With PBEsol ΔSCF on r²SCAN+rVV10 geometries, we obtain for a surface O atom (bonded to H and Si, and to Hf of the adsorbate; level with the adsorbate-free surface's top heavy atom) beside the adsorbed product of the step O-Hf(NEtMe)3* + H2O → O-Hf(NEtMe)2(OH)* + HNEtMe (earlier: Hf(NEtMe)4 binds at O-H and loses NEtMe as HNEtMe) on α-cristobalite SiO2(101) surface with 4.9 single silanol groups per nm² (adsorbate coverage of 0.61 per nm²) (remark: its lab check passed, but had no case like this; the product may have lower forms) a core-level O 1s binding energy (from the vacuum level of the adsorbate-free surface, calibrated to one measured line) of 538.84 eV and a core-level O 1s binding-energy shift (relative to the substrate's own line) of 0.90 eV.